Calculated properties

InNb6Te8 (P-6); DFT (r2SCAN); ρλ product along the least favorable axis: 548 ×10⁻¹⁶ Ω m²
ScRhSi (Pnma); DFT (r2SCAN); electronic density of states at the Fermi level N(EF): 0.35 per eV per atom